Computed values

With r2SCAN, we obtain for the Fe-Pd compound FePd5 (space group Cmmm, #65) a calculated bandgap energy of 0.00 eV. With HSE06, we obtain for La2TiO5 (lanthanum titanium oxide) (space group P21/c, #14) a calculated bandgap energy of 5.39 eV.